{"formula": "zinc-blende gallium arsenide", "sg": "F-43m, No. 216", "case": "zinc-on-gallium substitution adjacent to an arsenic monovacancy, spin magnetic moments of 1 and 0 μB in charge states +1 and 0, respectively, metastable in charge state 0", "xc": "HSE06", "remark": "one charge is never the lowest (negative U); one vibration describes it poorly; such values missed their lab check", "effective phonon energy at charge +1, +1/0 configuration coordinate [meV]": 9, "electron–phonon coupling strength (Huang–Rhys factor) in charge state 0, from the geometry of charge state +1": 58, "effective phonon energy at charge 0, +1/0 configuration coordinate [meV]": 13, "0 K emission peak width (FWHM) for capture of a CBM electron by the +1 charge state [eV]": 0.14}
{"formula": "amorphous Ga-Zn mixed oxide with a molar Ga-to-Zn ratio of 1:1", "case": "O atom (neighbours Ga at 1.86 Å (which has 4 O), Ga at 1.88 Å (4 O), Zn at 2.04 Å (4 O); 3.5 Å from the defect) at an O vacancy (charge 0; the missing O was bonded to 2 Ga and 1 Zn; nearest metals Ga at 1.2 Å, Ga at 1.7 Å, Zn at 2.7 Å, Ga at 3.1 Å and Zn at 3.3 Å), 1 eV broadening, energies calibrated against the measured ZnO peak", "xc": "r²SCAN with a full core hole", "remark": "not checked against measurements; a learned potential made the glass", "X-ray absorption cross-section σ at O K-edge peak 1 of 3 [Mb]": 1.33, "oxygen K-edge photoabsorption cross section at peak 2 of 3 [Mb]": 1.00, "O K-edge NEXAFS cross section at the 3rd of 3 maxima [Mb]": 0.48}
{"formula": "bilayer of WSiGeN4 (N-Si-N-W-N-Ge-N from the bottom) on WSiGeN4 (N-Ge-N-W-N-Si-N from the bottom) midway between AbBcBbA BcCaCcB and AbBcBbA CaAbAaC stacking", "case": "stacking listed bottom to top, anions in uppercase", "xc": "HSE06-D3(BJ) on r²SCAN+rVV10 geometries", "remark": "not checked against measurements; sensitive to the layer spacing, which this method didn't relax", "total energy relative to AbBcBbA BcCaCcB stacking [meV per unit cell]": 19.79}
{"formula": "antipolar o-HfO2 (Pbca) with 6.25% Tm cation substitution compensated by 1.56% vacancies on the O sublattice", "case": "zero pressure, one Hf30Tm2O63 SQS", "xc": "r²SCAN+rVV10", "crystal volume per cation-sublattice site [Å^3]": 33.25}
{"formula": "gaseous SeH(NCO)", "case": "name: hydrido(isocyanato)selenium", "xc": "binary-encounter-Bethe (BEB) theory on G0W0 levels//ωB97X-D3(BJ)", "remark": "not checked against measurements", "total electron-impact ionization cross section at 10 eV [Å²]": 0.107, "total electron-impact ionization cross section at 12 eV [Å²]": 0.475, "total electron-impact ionization cross section at 15 eV [Å²]": 1.36, "total electron-impact ionization cross section at 20 eV [Å²]": 3.21, "total electron-impact ionization cross section at 30 eV [Å²]": 5.99, "total electron-impact ionization cross section at 50 eV [Å²]": 8.39}
{"formula": "reconstructed F-terminated a-Al2O3 surface", "case": "one impact of a neutral 35 eV Ar atom, at normal incidence, aiming point 0.1 Å from the highest-lying atom (F), impact line 0.07 Å from F 1.3 Å higher than the top and 0.98 Å from Al at the top, slab temperature 0 K", "xc": "r²SCAN molecular dynamics", "remark": "one trajectory, not a mean; a learned potential made the glass", "maximum depth d_max of Ar below the topmost host atom (negative above it) [angstrom]": 0.05, "closest-approach distance r_min of the projectile to any aluminum atom [angstrom]": 2.57, "closest-approach distance r_min of the projectile to any fluorine atom [angstrom]": 1.43, "closest-approach distance r_min of the projectile to any oxygen atom [angstrom]": 2.44, "largest recoil energy imparted to any one aluminum atom of the target [eV]": 4.85, "largest recoil energy imparted to any one oxygen atom of the target [eV]": 2.31}
{"formula": "cubic Sc2O3", "sg": "Ia-3", "case": "Zr on Sc's site, on the Sc site with 6 O neighbours at a mean 2.12 Å, net spin 0 μB at charge +1 and 1 μB at charge 0", "xc": "DD-r²SCAN", "remark": "one charge is never the lowest (negative U); from an extrapolated curve; such values missed their lab check", "structural relaxation energy of the q = 0 state from the atomic positions of the q = +1 state [eV]": 1.19, "electron–phonon coupling strength (Huang–Rhys factor) in charge state 0, from the geometry of charge state +1": 26}
{"formula": "borophosphosilicate glass with a 3:2:14 molar ratio of boron to phosphorus to silicon (model composition Si28B6P4O75)", "case": "reaction P-O + H2S → P-SH + H-O of one molecule with one P-O bond, local environment of one typical 1.57 Å bond: 4 O around the attacked P, 1 P and 1 Si around the departing O, with a 123° bond angle at the latter", "xc": "rev-vdW-DF2 on r²SCAN+rVV10 geometries", "remark": "the same calculation in r2SCAN+rVV10 missed its lab check on reaction energies; the glass is a bond-switching model", "reaction energy relative to the gas-phase molecule and the pristine glass (negative = exothermic) [eV]": 0.48}
{"formula": "parallel bilayer of WSi2N4 with its upper layer shifted 1/6 of the cell's long diagonal from AbBcBbA AbBcBbA stacking", "case": "under a vertical pressure of 4 GPa, sites lettered from the bottom, anions in capitals, AbBcBbA BcCaCcB is at 1/3", "xc": "r²SCAN+rVV10", "remark": "not checked against measurements", "energy (enthalpy) relative to AbBcBbA BcCaCcB stacking [meV per unit cell]": 79.94, "van der Waals gap (distance between facing atomic planes) [angstrom]": 2.949, "change in electrostatic potential from the bottom vacuum to the top vacuum [mV]": 60.7}
{"formula": "amorphous In-Ga oxide (In:Ga = 1:5)", "case": "Ga atom (neighbours O at 1.83, 1.90, 2.12 and 2.24 Å; H at 1.58 Å; nearest metal Ga at 2.88 Å; 1.58 Å from the defect) at an O vacancy holding two H (charge +2; as one H on metal and a hydroxyl; the missing O was bonded to 3 Ga; nearest metals Ga at 1.9 Å, Ga at 2.2 Å, Ga at 2.3 Å, In at 3.5 Å and Ga at 3.7 Å)", "xc": "LAK ΔSCF on r²SCAN geometries", "remark": "not checked against measurements; a learned potential made the glass; without the cell's charged background, about 0.2 eV higher per unit of positive charge", "core-electron binding energy shift ΔCEBE of Ga 2p from the Ga mean in the defect-free film [eV]": 0.21}
{"formula": "wurtzite ZnO with 16.7% Na and 16.7% Y on the cation sublattice", "case": "zero pressure, one Zn32Na8Y8O48 SQS", "xc": "HSE06", "remark": "not checked against measurements", "v_L along c at constant D [km s⁻¹]": 5.50}
{"formula": "interstitial O near the amorphous-SiO2-on-amorphous-InGaZnO4 interface (model 2)", "case": "6.3 Å into the amorphous InGaZnO4 from interface 2, bonded to 1 Ga + 1 In + 1 Zn at charge +2, bonded to 1 Ga + 1 In + 1 Zn at charge -2, Fermi level at the VBM of amorphous InGaZnO4, against O2 molecules", "xc": "HSE06", "remark": "one site in one model; the defect moves or rebonds away from this site; not checked against measurements", "defect formation energy in charge state 0 [eV]": 1.10}
{"formula": "Zn4SeS3", "sg": "P-43m, No. 215", "case": "iodine-on-sulfur substitution, ordered compound, μ_i set to the pure elements", "xc": "rev-vdW-DF2 with HSE06 band edges", "remark": "not converged with the cell's size; not checked against measurements", "formation energy for E_F in the middle of the band gap [eV]": 1.30, "equilibrium charge state for a mid-gap Fermi level [e]": 1}
{"formula": "bilayer of GaSe-type GaInS2 (S-Ga-In-S from the bottom) on HfSe2 with its upper layer shifted 7/12 of the cell's long diagonal from AbC CbbC stacking", "case": "planes lettered upward from the bottom, anions in caps, common lattice by strain, AbC AccA at slide fraction 1/3", "xc": "r²SCAN+rVV10", "remark": "not checked against measurements", "energy relative to AbC AccA stacking [meV per unit cell]": 16.43, "van der Waals gap (distance between facing atomic planes) [angstrom]": 3.245, "change in electrostatic potential from the bottom vacuum to the top vacuum [mV]": -398.0}
{"formula": "4H-silicon carbide", "sg": "P6_3mc, No. 186", "case": "phosphorus-on-silicon substitution adjacent to a vanadium-on-silicon substitution, 4H polytype, charge +1, spin 1/2, on the quasi-cubic site of Si and the quasi-cubic site of Si, about C1 symmetry, nucleus: Si with 4 C at 1.88 to 1.90 Å, 3.13 Å from the atom with the most spin, mean of 2 alike", "xc": "DD-PBE0 on HSE06 geometries", "Voronoi atomic spin population ρ [electrons]": 0.006}
{"formula": "gas-phase protolysis Sc(Me-amd)Cp2 + HCl → ScCp2Cl + HMe-amd", "case": "HMe-amd: N,N'-dimethylacetamidine, Me-amd: N,N'-dimethylacetamidinate", "xc": "PBE0-D3(BJ)//ωB97X-D3(BJ)", "remark": "the same calculation in ωB97M-V missed its lab check on transition metals' reaction enthalpies", "enthalpy change of the reaction at 298 K [kJ/mol]": -20.8}
{"formula": "clean monoclinic HfO2(-111) surface", "case": "ligand transfer O* + Htfac → O-H* + tfac* (tfac = trifluoroacetylacetonate), which hands tfac to a top Hf atom (originally bonded to 6 O), 1.31 nm² surface cell", "xc": "r²SCAN+rVV10", "remark": "not checked against measurements", "reactant adsorption energy before reaction (negative means binding) [eV]": -1.54, "reaction energy relative to the separated reactants [eV]": -2.65, "ΔE_rxn from separated reactants to product, lowest-energy surface structure found [eV]": -3.02}
{"formula": "bare (10-10)-oriented AlN surface", "case": "ordered monolayer of the amine C8H19N (R-NH2 → RNH2*, R = octyl)", "xc": "optB88-vdW on rev-vdW-DF2 geometries", "remark": "not checked against measurements; a small difference, which magnifies errors; at one density or more, protons moved, so the layer isn't quite the equation's product", "differential reaction energy per molecule from 2.59 to 3.24 molecules/nm² (negative = favorable) [eV]": -3.5, "differential reaction energy per molecule from 3.24 to 4.32 molecules/nm² (negative = favorable) [eV]": -3.1}
{"formula": "the aqueous cleavage of the Si-H bond of Si-H at a corner of a ten-atom cage cut from silicon and capped with H, as on a (111) face (a cluster model of silicon) by HF with H3O⁺", "case": "3 further explicit waters, etchant at 1 mol/L, its parts already together, direct path with no adduct", "xc": "ωB97M-V/SMD//B3LYP-D4", "remark": "this method missed its lab check; the change with temperature is unreliable", "Δ‡G at 80 °C (greatest increase from the reactants or any preceding local minimum) [kJ/mol]": 152.9, "log10 k (Eyring, per bond, k in s⁻¹, 80 °C, 1 M preassociated etchant)": -9.7}
{"formula": "amorphous Si3N4 with F and NH surface densities of 4.3 and 4.3 nm⁻², respectively", "case": "etch step ClF3(g) → ClF2 (on a further N) + F (on the site's own Si), with none of the surface's bonds parted (the first reaction of ClF3 near the Si-N back bond of (*N)SiF3; once the site has reacted with 2 HF), site Si initially bonded to F (1.57 Å), F (1.58 Å), F (1.58 Å) and N (1.67 Å), 1.16 nm² cell", "xc": "r²SCAN+rVV10", "remark": "one patch of a glass that a learned potential made; one site of one small amorphous model; the surface is metastable, as it has a lower form", "ΔZPE‡ (relative to the adsorbed state) [eV]": 0.00, "zero-point correction to the barrier measured from the separated reactants [eV]": 0.02, "ZPE(adsorbed reactant state) − ZPE(separated reactants) [eV]": 0.02}
{"formula": "nitrogen vacancy near the interface of silicon (001) with Si3N4", "case": "in a-Si3N4 2.3 Å from interface 2, at a site bound to 3 Si, Fermi energy at the Si valence-band edge, against the isolated N2 molecule", "xc": "r²SCAN", "remark": "one site in one model; includes a wider rearrangement of the stack; the carrier is trapped on other atoms nearby; its rebonding leaves an atom further out short of a bond; not checked against measurements", "defect formation energy in charge state 0 [eV]": 3.56}
{"formula": "amorphous indium gallium zinc oxide with an atomic ratio of In:Ga:Zn = 1:2:1", "case": "O atom (neighbours Ga at 1.80 Å (which has 4 O), Ga at 1.83 Å (4 O), Zn at 1.94 Å (4 O)), quenched structure 5, no defects, broadening of 1 eV, energy axis shifted so the ZnO peak matches experiment", "xc": "r²SCAN with half a core hole", "remark": "not checked against measurements; a learned potential made the glass", "X-ray absorption cross-section σ at O K-edge peak 1 of 3 [Mb]": 1.16, "oxygen K-edge photoabsorption cross section at peak 2 of 3 [Mb]": 1.13, "O K-edge NEXAFS cross section at the 3rd of 3 maxima [Mb]": 0.74}
{"formula": "Si–H bond-breaking reaction of silicon with HF in aqueous media (cluster model: Si(SiH3)3–H)", "case": "etchant 1 mol dm⁻³, 1 additional explicit solvent water, direct route with no adduct", "xc": "ωB97M-V/SMD//B3LYP-D4", "remark": "this method missed its lab check", "relative Gibbs energy of the pre-reactive complex (25 °C, separated reactants as zero) [kJ/mol]": 23.8, "G(TS) − ΣG(isolated reactants) at 25 °C for Si–F formation and Si–H scission with transfer of 2 H [kJ/mol]": 153.4, "Gibbs free energy of the product complex relative to the separated reactants at 25 °C [kJ/mol]": -28.0}
{"formula": "single Cr adatom at a type-A step edge (square microfacet) of Al(111)", "xc": "transition-state theory on PBEsol with r²SCAN+rVV10's prefactor", "remark": "the same calculation in r2SCAN+rVV10 missed its lab check on barriers", "k_edge per path for hopping along the step foot (T = 25 °C) [s⁻¹]": 430000, "k_edge per path for hopping along the step foot (T = 100 °C) [s⁻¹]": 1.1e+07, "k_edge per path for hopping along the step foot (T = 250 °C) [s⁻¹]": 4.3e+08, "k_edge per path for hopping along the step foot (T = 400 °C) [s⁻¹]": 3.3e+09}